Simulation summary

formula  space group  case  method  remark  result
amorphous In-Ga mixed oxide with a molar In-to-Ga ratio of 1:2  -  O atom (bonded to 2 In and 1 Ga; 3.46 Å from the defect) at an O vacancy with one H 2.7 Å away (charge -1; as H on metal; the missing O was bonded to 1 In and 2 Ga; the metals nearest to the vacant site are Ga at 0.8 Å, In at 2.3 Å, Ga at 2.8 Å, Ga at 3.2 Å and Ga at 3.5 Å)  r2SCAN meta-GGA  not checked against measurements; a learned potential made the glass; metals trap two of the electrons, and in HSE06 such forms are almost never as stable as charge +1; without the cell's charged background, about 0.2 eV higher per unit of positive charge; with the core hole its sign may differ  initial-state ΔBE(O 1s) vs. the O mean in the defect-free film -0.63 eV; O 1s binding energy shift without final-state effects, relative to the same atom in the absence of the defect 0.17 eV
reaction AlH3(N(CH3)3)* → AlH2(N(CH3)3)* + H* on Al-terminated γ-TiAl(110) precovered with 7.3 Br per nm²  -  lateral cell area: 1.37 nm²  harmonic transition-state theory on RPBE//rev-vdW-DF2  the surface itself rearranges; the layer rearranges into a lower form than its reference; an adsorbed state may be short-lived; it may split as it lands; the layer has a lower arrangement that the search missed; counts from the reactant's rearranged layer; the top may be too high, as its layer is in a higher form than the reactant's; may include a further rebuilding of the surface; may be too fast, as any rise to the separated fragments isn't counted  base-10 logarithm of the forward reaction rate constant in s⁻¹ at 200 °C 10.0; base-10 logarithm of the forward reaction rate constant in s⁻¹ at 300 °C 10.6; base-10 logarithm of the forward reaction rate constant in s⁻¹ at 400 °C 10.9
gaseous CF3CH=CHCF3  -  name: (E)-1,1,1,4,4,4-hexafluoro-2-butene  binary-encounter-Bethe (BEB) theory on G0W0 levels//ωB97X-D3(BJ)  not checked against measurements  total electron ionization cross section at 15 eV 0.249 Å²; total electron ionization cross section at 20 eV 1.79 Å²; total electron ionization cross section at 30 eV 5.90 Å²; total electron ionization cross section at 50 eV 10.6 Å²; total electron ionization cross section at 70 eV 12.6 Å²; total electron ionization cross section at 100 eV 13.5 Å²
w-aluminum nitride  -  Sc-for-Al substitution neighboring a missing N atom ($\mathrm{Sc_{Al}}$–$\mathrm{v_{N}}$), defect charge -1, total spin 1, approximate point group Cs  PBEsol on HSE06 geometries  -  total spin population on the Al atoms 0.92 electrons; total spin population on the N atoms 0.45 electrons; total spin population on the Sc atoms 0.63 electrons
tetragonal Al$_2$SbAs  #115  K-for-Al substitution ($\mathrm{K_{Al}}$), ordered phase of the alloy  HSE06 hybrid DFT  -  nearest-neighbour K–As distance, charge state +1 3.09 Å; potassium displacement from the lattice site in the +1 charge state 0.98 Å; nearest-neighbour K–As distance, charge state 0 2.90 Å; potassium displacement from the lattice site in the 0 charge state 1.05 Å; nearest-neighbour K–As distance, charge state -1 2.91 Å; potassium displacement from the lattice site in the -1 charge state 1.08 Å
one In atom on free-standing single-layer h-BN with one missing B atom, under 4% biaxial tensile strain  -  -  RPBE on r2SCAN+rVV10 geometries  the same calculation in r2SCAN+rVV10 missed its lab check  E$_b$ at the lowest-energy site, relative to the free atom (positive = bound) 5.30 eV; transition-state energy for penetration relative to the free atom -4.82 eV; energy of the lowest-energy site referenced to the adatom on the pristine sheet -5.39 eV; energy at the top of the pass-through path measured from the adatom state on the pristine monolayer -4.90 eV
hexagonal ruthenium  #194  interstitial O paired with Cl sitting off-centre in the Ru vacancy, supercell size: 96 sites  r2SCAN meta-GGA  -  pair separation r(Cl–O) for the most stable structure identified 2.18 Å
one H substituting for O in amorphous In-Ga-Sn oxide (In:Ga:Sn = 4:1:1)  -  Sn–H–In bridge in charge state -1, Sn–H 1.75 Å, H–In 1.98 Å, min. H···O separation 2.48 Å  r2SCAN meta-GGA  a learned potential made the glass; this method's wavenumbers just missed their lab check  highest hydrogen mode frequency, harmonic 1822 cm⁻¹; Bader charge on H -0.46 e
cubic scandium trialuminide  #221  L12 phase, uniaxially strained perpendicular to the (100) planes, in-plane lattice constrained  r2SCAN meta-GGA  not checked against measurements; in r2SCAN an instability sets in before the peak  ideal strength under uniaxial strain (first maximum of the true stress) 19.2 GPa; engineering tensile strain at peak stress 30 %; ideal strength normalized by the longitudinal modulus 0.093
zincblende zinc selenide  -  Sc-for-Zn substitution ($\mathrm{Sc_{Zn}}$)  DD-RSH-CAM  less sure for a partly filled d or f shell; this method missed its lab check  trap level E$_t$ − E$_v$ (+1/0) 2.94 eV; trap depth E$_c$ − E$_t$ (+1/0) 0.14 eV
HZO  #7  Sr-for-Hf substitution neighboring a missing O atom ($\mathrm{Sr_{Hf}}$–$\mathrm{v_{O}}$), alloy with ordered site occupancies, energetically preferred defect structure taken separately for each charge  DD-r2SCAN  not checked against measurements  charge-state -2 relaxation volume, Fermi level pinned to the valence band edge 11.3 Å³; relaxation volume (charge state -2, electron reservoir at the CBM) 7.0 Å³; strain derivative of the defect formation energy, dE_f/dε, for biaxial tension in the (001) plane, q = -2, E$_F$ at the VBM -190 meV/%; strain derivative of the defect formation energy under uniaxial tension along [100], charge state -2, Fermi level at the VBM -16 meV/%
amorphous multicomponent oxide with In, Ga and Zn cations in a mole ratio of 3:2:1  -  Ga atom (bonded to 4 O; 3.90 Å from the defect) at interstitial H (charge -1; as H on metal; nearest metals In at 1.8 Å, Ga at 1.9 Å, Ga at 2.3 Å, In at 2.6 Å and Ga at 3.7 Å)  r2SCAN meta-GGA  not checked against measurements; a learned potential made the glass; usually not the lowest form at this charge; includes a lasting rearrangement of the glass; without the cell's charged background, about 0.2 eV higher per unit of positive charge; with the core hole its sign may differ  initial-state ΔBE(Ga 1s) vs. the Ga mean in the defect-free film 0.03 eV; Ga 1s binding energy shift without final-state effects, relative to the same atom in the absence of the defect 0.11 eV